First-principles data

At the HSE06 level, elpasolite Cs₂KInF₆ (Fm-3m) shows a calculated energy band gap of 7.8 eV.
At the r2SCAN level, IrZnGa₂ intermetallic (Cmcm) shows a number of electrons in occupied 5d states per Ir atom of 8.2, an iridium 5d band centre (filled states only, Fermi level at zero) of -3.12 eV, a number of electrons in occupied 3d states per Zn atom of 10, a zinc 3d band centre (filled states only, Fermi level at zero) of -7.44 eV, a number of electrons in occupied 4s states per Ga atom of 1.1 and a gallium 4s band centre (filled states only, Fermi level at zero) of -6.78 eV.
According to r2SCAN, VRu2Be (P4/mmm) has a reflectivity for light of wavelength 450 nm of 63 %, a reflectivity for light of wavelength 550 nm of 60 %, a reflectivity for light of wavelength 633 nm of 58 % and a reflectivity for light of wavelength 650 nm of 58 %.
At the r2SCAN level, ScTi₂Al₃ intermetallic (Imma) shows an elastic constant C44 of 105 GPa, an elastic constant C55 of 72.5 GPa and an elastic constant C66 of 107 GPa.
According to r2SCAN+rVV10, CsLaSe4 (P4/nbm) has an effective hole mass parallel to the ab plane of 0.41 m_e.
According to r2SCAN, Cr₂NiRh intermetallic (Pmmn) has a ΔEf of -0.1 eV atom⁻¹.
At the r2SCAN+rVV10 level, the rubidium neptunium selenide Rb₂NpSe₃ (C2/m) shows a ΔEf of -1.6 eV atom⁻¹.
At the r2SCAN level, Zr3Pt3ZnIn2 (Amm2) shows a calculated energy band gap of 0.0 eV.
At the r2SCAN level, Sc₈P₃Te₃Se (R-3m) shows a wavelength of the dip in R(λ) of 480 nm and a R at the reflectance dip of 30 %.
According to r2SCAN, Ba₂Pd₆InSn intermetallic (C2/m) has a mean Bader charge on barium atoms of 1.34 e, a mean Bader charge on palladium atoms of -0.57 e, a mean Bader charge on indium atoms of 0.37 e and a mean Bader charge on tin atoms of 0.35 e.
According to r2SCAN+U, LiCrGeO₄ (Imma) has an average Bader volume of Li of 3.1 Å3, an average Bader volume of Cr of 7.8 Å3, an average Bader volume of Ge of 6.2 Å3 and an average Bader volume of O of 13.1 Å3.
According to r2SCAN+rVV10, Rb4U3SnS12 (Im-3m) has a cell volume per atom of 27 Å³/atom.
According to r2SCAN, the lanthanum yttrium cobalt silicide LaYCo₂Si₄ (Amm2) has an average Bader volume of La of 20.0 Å3, an average Bader volume of Y of 15.0 Å3, an average Bader volume of Co of 14.8 Å3 and an average Bader volume of Si of 17.9 Å3.
According to r2SCAN, NaZn2GaS4 (I-42m) has an n-type DOS effective mass of 0.23 m_e, a conduction band effective density of states Nc at 300 K of 2.7e+18 cm^-3, a spacing of the two lowest CBs of 1.11 eV, a mh* of 1.1 m_e, a valence-band density-of-states effective mass of 1.2 m_e and an effective density of states at the valence band edge at 300 K of 3.3e+19 cm^-3.
According to r2SCAN, Ni₄Zn₃Ga₂ intermetallic (C2/m) has an EFG Vzz (Ga) of 4.49 ×10²¹ V/m², an EFG asymmetry parameter η at the Ga site of 0.07, a magnitude of the Ga quadrupole coupling constant of 18.6 MHz and a highest NQR transition frequency for Ga of 9.29 MHz.
According to r2SCAN, the calcium niobium oxide Ca₃NbO₆ (P2₁/c) has a bulk modulus divided by modulus of rigidity of 2.19, a speed of longitudinal sound waves of 7.02 km/s, a transverse speed of sound of 3.74 km/s, a Debye velocity of 4.18 km/s, a ΘD of 526 K and a minimal lattice thermal conductivity (k_min) of 1.4 W/mK.